Formula & Symmetry & System & Theory & Remark & Result \\
\hline
corundum (aluminum(III) oxide) & - & vacancy–N defect pair (V(O)–N(O)), charge +3, C2 symmetry, atom: the defect's N, with 1 O and 2 Al as neighbours & r2SCAN meta-GGA & - & single-atom (Einstein) wavenumber (stiffest axis, with all other atoms held) 946 cm-1; single-atom (Einstein) wavenumber (middle axis, with all other atoms held) 537 cm-1; single-atom (Einstein) wavenumber (softest axis, with all other atoms held) 274 cm-1 \\
Ta3N5 & Cmcm & interstitial Fe & r2SCAN with HSE06 band edges & a lower state may be missing; less sure for a partly filled d or f shell; a charge may not be stable & transition level above valence band (+4/+3) 0.62 eV; transition level below conduction band (+4/+3) 1.65 eV; transition level above valence band (+3/+2) 0.75 eV; transition level below conduction band (+3/+2) 1.52 eV \\
IGZO & R3m, no. 160 & substitutional P impurity at the O site (P(O)), ordered model, (3 Ga + 1 Zn)-coordinated O site, charge -1, no free-carrier scattering, 1e20 defects/cm³ & PBEsol (partly with r2SCAN force constants) + T-matrix and Boltzmann transport & the same calculation in r2SCAN missed its lab check on dopants that give free carriers; the defect's scattering is probably a little low; the real, disordered material conducts heat much less well & mean phonon-defect scattering rate from the force-constant change alone (0.5 THz) 0.14 ns⁻¹; mean phonon-defect scattering rate from the force-constant change alone (1 THz) 3.3 ns⁻¹ \\
amorphous SiO₂ surface with 1.4 free OH/nm² & - & etch step (*O)3Si(OH) + HF(g) + H2O(g) → (*O)2SiF(OH) + *OH + H2O(g) (HF breaking the Si-O back bond, with H2O as the proton's relay), at the Si that starts bonded to O at 1.62, O at 1.63, O at 1.65 and O at 1.66 Å, whose 1.66 Å bond breaks, 1.45 nm² cell & transition-state theory on rev-vdW-DF2//r2SCAN+rVV10 & r2SCAN+rVV10 missed its lab check on barriers; one patch of a glass that a learned potential made; one site of one small amorphous model; the surface is metastable, as it has a lower form & log10 of the rate constant of crossing the barrier in s⁻¹ (from the adsorbed state, 25 °C) 2.0; log10 of the rate constant of crossing the barrier in s⁻¹ (from the adsorbed state, 250 °C) 6.2; log10 of the rate constant of crossing the barrier in s⁻¹ (from the adsorbed state, 600 °C) 8.4 \\
a-In–Ga–Zn–O with cation ratio In:Ga:Zn = 1:1:2 & - & O atom (bonded to 4 Zn at 1.92 to 2.02 Å), defect-free, quenched sample 7 & HSE06 on r2SCAN geometries & such values missed their lab check; a learned potential made the glass & quadrupole coupling C_Q of ¹⁷O -2.12 MHz \\
H interstitial near the amorphous Al₂O₃/amorphous Si₃N₄ interface & - & 2.3 Å into the amorphous Si3N4 from interface 2, bonded to 1 N at charge +1, bonded to 1 Al + 1 Si at charge -1 & HSE06 hybrid DFT & one site in one model; its depth differs with its charge & net spin moment (charge state -1) 0.00 μB; length of the H atom's shortest bond, to Si (charge state -1) 1.504 Å; intrinsic atomic orbital (IAO) charge of the H atom (charge state -1) -0.23 e \\
a-In–Ga–Zn–O with cation ratio In:Ga:Zn = 3:2:1 & - & O atom (bonded to 1 In and 2 Ga; 2.74 Å from the defect) at an O vacancy holding one H (charge +1; as H on metal; the missing O was bonded to 2 In and 2 Ga; nearest metals Ga at 1.8 Å, Ga at 2.1 Å, In at 2.5 Å, In at 2.6 Å and In at 3.6 Å) & LAK on r2SCAN geometries & such values missed their lab check; a learned potential made the glass & quadrupole coupling C_Q of ¹⁷O 4.81 MHz \\
Si diffusion along the Σ3 (111)[1-10] symmetric tilt grain boundary in fcc Al & - & - & RPBE & the same calculation in r2SCAN missed its lab check & migration barrier of the pair of substitutional Si and a vacancy on Al sites (along [1-10]) 0.51 eV; migration barrier of the pair of substitutional Si and a vacancy on Al sites (along [11-2]) 0.51 eV; migration barrier of the Si interstitial or interstitialcy (along [1-10]) 0.20 eV; migration barrier of the Si interstitial or interstitialcy (along [11-2]) 0.20 eV \\
the fifth transition state in the aqueous cleavage of the Si-N bond of Si(NH2)2F-N(SiH3)2 (a cluster model of silicon nitride) by HO2⁻ (keeping its O-O bond) & - & 3 further explicit waters, etchant at 1 mol/L, associative path; at this point: Si-N breaks and H transfer & ωB97M-V/SMD//B3LYP-D4 & - & Si-N Wiberg bond order (bond to the leaving group) 0.20; intrinsic atomic orbital charge on the central Si 1.79 e; intrinsic atomic orbital charge on the leaving N -1.19 e \\
tungsten(IV) sulfide & - & lattice S atom given an initial recoil energy, 2H polytype, bonded to 3 W, 150-atom cell at 0 K, at r2SCAN+rVV10's lattice, kicked along [0.7 0.3 -1 0.48], 31° from pointing at a bonded neighbour, on a line that passes 0.8 Å from the S atom 4.4 Å ahead & r2SCAN molecular dynamics & - & farthest excursion of the struck atom (after a recoil of 6.91 eV) 0.92 Å; farthest excursion of the struck atom (after a recoil of 11.9 eV) 1.59 Å; farthest excursion of the struck atom (after a recoil of 14.3 eV) 2.43 Å; farthest excursion of the struck atom (after a recoil of 17.2 eV) 2.73 Å; farthest excursion of the struck atom (after a recoil of 20.6 eV) 2.06 Å; farthest excursion of the struck atom (after a recoil of 24.8 eV) 2.68 Å \\
RhCl(CO)(ads) → Rh(CO)(ads) + Cl(ads) on the Rh(100) surface & - & - & optB88-vdW//rev-vdW-DF2 & this method puts whole depositions too far uphill & reaction energy (each species adsorbed separately) 0.06 eV \\
Si vacancy with added 2 H near the interface of SiO2 on the polar faces of 4H-SiC & - & 0.7 Å into the 4H-SiC from interface 1, the Si face, (0001), of 4H-SiC against SiO2 & HISS & one site in one model; includes a wider rearrangement of the stack; its rebonding leaves an atom further out short of a bond; a broken-symmetry spin state; not checked against measurements & binding energy (positive if bound) relative to 2 free H atoms (charge -1 before and after) 8.49 eV \\
the reaction cyclo[CCCH2CH2CCCH2CH]* → cyclo[CCCH2CH2CCCHCH]* + H* on Ir(100) & - & - & rev-vdW-DF2 & - & C-H distance in the transition state (breaking bond) 1.55 Å; magnitude of the transition state's imaginary frequency (rigid slab) 970 cm-1; net Bader charge on the adsorbate in the transition state -0.63 e; zero-point correction to the forward barrier -0.22 eV \\
molybdenum & Im3̄m, no. 229 & interstitial O-O pair, 108-site supercell, 2.45 Å apart, sharing no host neighbours, each O beside 4 Mo & r2SCAN meta-GGA & not checked against measurements; the interaction reaches far, so further shells and periodic images may matter & binding energy (positive if they attract) 0.896 eV \\
interstitial H near the interface of SiO2 on relaxed Si0.25Ge0.75(001) & - & 8.7 Å into the Si0.25Ge0.75 from interface 1, bonded to 1 Ge + 1 Si at charge +1, bonded to 1 Si at charge -1, Fermi level at the VBM of Si0.25Ge0.75, against H2 molecules & HSE06 hybrid DFT & one site in one model; not checked against measurements & formation energy (charge 0) 1.77 eV \\
a-In–Ga–Zn–O with cation ratio In:Ga:Zn = 2:1:1 & - & O atom (bonded to 2 In and 2 Ga at 1.85 to 2.39 Å), defect-free, quenched sample 8 & HSE06 on r2SCAN geometries & such values missed their lab check; a learned potential made the glass & quadrupole coupling C_Q of ¹⁷O -3.13 MHz \\
vanadium(III) nitride & P6̄m2, no. 187 & substitutional Ir impurity at the N site (Ir(N)) & r2SCAN meta-GGA & not checked against measurements; may not be converged with the cell's size & solution energy (against bulk Ir and N2) 10.07 eV \\
gas-phase reaction MoCl5(AsH3) → MoCl5 + AsH3 & - & - & a collision-limit estimate on ωB97M-V//PBE0-D3(BJ) & not checked against measurements & log10 of an upper bound on the high-pressure rate constant in s⁻¹ (200 °C) 12.8 \\
hafnium zirconate & Pc, no. 7 & substitutional Rh impurity at the Hf site (Rh(Hf)), polar orthorhombic phase, Hf and Zr in alternate (001) planes, charge -2, spin 1/2, about C1 symmetry, nucleus: O with 1 Hf at 2.03 Å and 2 Zr at 2.03 to 2.12 Å, 2.83 Å from the atom with the most spin & PBEsol on HSE06 geometries & - & isotropic ¹⁷O hyperfine coupling a -11.5 MHz; axial ¹⁷O hyperfine coupling b (A∥ = a + 2b) -1.71 MHz; quadrupole coupling eQVzz/h of ¹⁷O 0.85 MHz; net spin on the atom (in its Voronoi cell) 0.016 electrons \\
bare wurtzite ZnO(10-10) & - & surface Zn atom (bonded to H and 3 O; level with the adsorbate-free surface's top heavy atom) beside reacted Si2H6 (split into H4Si2 (on O and Zn) and 2 × H (on Zn)), coverage 0.75 per nm² & PBEsol ΔSCF on r2SCAN+rVV10 geometries & its lab check passed, but had no case like this; its calibration, in a metal, may not carry over; other products may be lower & core-level Zn 2p3/2 binding energy (from the vacuum level of the adsorbate-free surface, calibrated to one measured line) 1026.40 eV \\
hafnon (hafnium(IV) silicate) & - & substitutional Cu impurity at the Hf site (Cu(Hf)), charge +1, spin 2, about C1 symmetry, nucleus: O with 1 Si at 1.63 Å, 1 Cu at 1.97 Å and 1 Hf at 2.28 Å, 1.97 Å from the atom with the most spin & HSE06 hybrid DFT & a lower, rearranged state exists & isotropic ¹⁷O hyperfine coupling a -17.6 MHz; axial ¹⁷O hyperfine coupling b (A∥ = a + 2b) -5.22 MHz; net spin on the atom (in its Voronoi cell) 0.127 electrons; net s spin on the atom (in its PAW sphere) 0.009 electrons; net p spin on the atom (in its PAW sphere) 0.111 electrons \\
cuprite red copper oxide & - & vacancy–Na defect pair (V(Cu)–Na(Cu)), in its lowest form at each charge & HSE06 hybrid DFT & not checked against measurements & relaxation volume (charge -1, Fermi level at the valence band top) -5.6 Å³; relaxation volume (charge -1, Fermi level at the conduction band bottom) -9.4 Å³; slope of the formation energy with tensile biaxial strain in the (001) plane (charge -1, Fermi level at the valence band top, minimum over orientations) -10 meV/%; slope of the formation energy with tensile biaxial strain in the (001) plane (charge -1, Fermi level at the valence band top, maximum over orientations) 55 meV/%; slope of the formation energy with tensile strain under uniaxial stress along [110] (charge -1, Fermi level at the valence band top, minimum over orientations) -8 meV/%; slope of the formation energy with tensile strain under uniaxial stress along [110] (charge -1, Fermi level at the valence band top, maximum over orientations) 45 meV/% \\
ruthenium monoaluminide & Pm3̄m, no. 221 & vacancy-mediated migration of Re, on Al's site, paired with a vacancy of Al, rich limits set by the pure elements or spontaneous vacancies, ignoring other compounds & RPBE on r2SCAN geometries & the same calculation in r2SCAN missed its lab check; the vacancy wasn't relaxed in its final electronic state; diffusion in real samples may be far faster & activation energy of diffusion with equilibrium vacancies (Ru-rich) 6.46 eV; activation energy of diffusion with equilibrium vacancies (Al-rich) 7.73 eV \\
gas-phase adduct of Rh(CH₂CHCH₂)(CO) with H₂S preceding oxidative addition to form RhH(CH₂CHCH₂)(SH)(CO) & - & singlet & ωB97M-V//ωB97X-D3(BJ) & not checked against measurements & enthalpy at 298 K relative to the separated reactants -107.3 kJ/mol \\